First-principles data

Crystal & Symmetry & Case & Functional & Remark & Result \\
\hline
Ru3Ga4 & C2/m & Ag substituting for Ru (8-fold site), under -0.5% of biaxial strain in the (100) plane, 16.7% Ag & DFT-PBE & - & average DOS within approximately ±0.4 eV of the Fermi level 0.647 states/eV per atom \\
HfSSe & - & sheet & rev-vdW-DF2 & - & electron affinity 5.1 eV \\
Au3Al2GaTe6 & Cm & - & DFT-PBEsol & - & heat of formation -0.2 eV atom⁻¹ \\
Fe2Co2PtNi & P4/mmm & (110) surface, 8.2 Å film & DFT-PBE & - & average nearest-neighbor distance 2.421 Å; slab thickness between the outermost nuclei 6.427 Å; minimum nearest-neighbour distance 2.367 Å \\
BiGeSbTe4 & R3m & Al incorporated on the Ge sublattice, substituted fraction x = 1/4 & rev-vdW-DF2 & - & cell length a 4.305 Å; unit-cell parameter c 41.35 Å; average nearest-neighbor distance at the 3-coordinate dopant site 2.792 Å; relative change in volume per atom -0.684 % \\
indium gallium arsenide (InGa$_{5}$As$_{6}$) & Cm, no. 8 & - & PET-MAD-S 1.6 (machine-learned potential) & - & volume per atom 24 Å^3/atom \\
WSTe & R3m, no. 160 & sheet, 1 monolayer & PBE+D3(BJ) & - & calculated electronic band gap 1.4 eV \\
SnGe$_{3}$S$_{7}$Se & P3m1, no. 156 & - & PET-OMAD-S+D3(BJ) (machine-learned potential) & - & volume per atom 19 Å^3/atom \\
Fe$_{2}$CoNi intermetallic & P4/mmm, no. 123 & (110)-oriented surface, slab thickness = 6.2 Å & revPBE & - & E$_{vac}$ − E$_{F}$ 4.5 eV \\
Cu$_{2}$WP$_{2}$Cl$_{2}$ & - & Nb incorporated on the W sublattice in a sheet, sublattice concentration 1/4 & DFT-r2SCAN & doubtful & electron affinity 4.1 eV \\
Sc$_{2}$SeS$_{2}$ & - & sheet & LAK & - & ionisation energy 6.9 eV \\
Y$_{2}$CH$_{2}$ & P-3m1, no. 164 & Si incorporated on the C sublattice, sublattice concentration 1/6 & vdW-DF-C09 & - & average DOS within approximately ±0.4 eV of the Fermi level 0.254 states/eV per atom \\
Cs4NaLiCo2F12 & R3m & - & PBE+U & - & magnetic moment per atom 0.4 Bohr magnetons per atom \\
indium aluminum nitride (In$_{2}$AlN$_{3}$) & Cmc2$_{1}$, no. 36 & (100)-oriented surface, slab thickness = 10.3 Å & DFT (LDA) & - & electron affinity 4.5 eV \\
PtCu$_{5}$ intermetallic & Cmmm, no. 65 & (010)-oriented surface, slab thickness = 5.4 Å & DFT-r2SCAN & - & average nearest-neighbor distance 2.559 Å; slab thickness between the outermost nuclei 3.568 Å; minimum nearest-neighbour distance 2.558 Å \\
ZrPtSi2 & Pmn21 & - & DFT-r2SCAN & - & average DOS within approximately ±0.4 eV of the Fermi level 0.319 states/eV per atom \\
B$_{4}$P$_{3}$N & P-43m, no. 215 & - & MACE-MPA-0+D3(BJ) (machine-learned potential) & - & volume per atom 10 Å^3/atom \\
layered alpha-lithium metaaluminate & - & - & HSE06@PBE & - & calculated widest gap in the density of states around E$_{F}$ 8.724 eV; calculated E$_{gap}$ (HOMO-LUMO) 8.724 eV \\
magnesium aluminum silicide (MgAl$_{2}$Si$_{2}$) & P-3m1, no. 164 & (11-20)-oriented surface, slab thickness = 6.1 Å & DFT-PBEsol & - & average nearest-neighbor distance 2.546 Å; slab thickness between the outermost nuclei 4.544 Å; minimum nearest-neighbour distance 2.480 Å \\
ruthenium iridium germanide (RuIrGe$_{2}$) & Pmn2$_{1}$, no. 31 & (010)-oriented surface, slab thickness = 17.6 Å & DFT-PBE & - & average DOS within approximately ±0.2 eV of the Fermi level 0.477 states/eV per atom \\
SiMoN$_{2}$ & P3m1, no. 156 & Sn incorporated on the Si sublattice, 25% Sn-doped & DFT-PBE & - & average DOS within approximately ±0.4 eV of the Fermi level 0.163 states/eV per atom \\
Sb$_{4}$S$_{3}$Se$_{3}$ & Pm, no. 6 & As incorporated on the Se sublattice (site 5 of 6), sublattice concentration 1/12 & PBE+D3(BJ) & - & cell length a 11.08 Å; length of lattice vector b 3.898 Å; unit-cell parameter c 11.45 Å; average nearest-neighbor distance at the 3-coordinate dopant site 2.719 Å; relative change in volume per atom -0.450 % \\
vacancy-ordered double perovskite rubidium hexachlorostannate & - & neutral Cl antisite on the Sn site, 36 atoms/cell & DFT-PBEsol & - & total spin moment per cell 0.998 μB; maximum local spin moment 0.291 μB \\
WMoSeTe$_{3}$ & P3m1, no. 156 & neutral W antisite on the Se site, 24-atom supercell, elemental reference states & MACE-MPA-0 (machine-learned potential) & doubtful: it includes the strain energy of another functional's geometry & formation energy 4.8 eV \\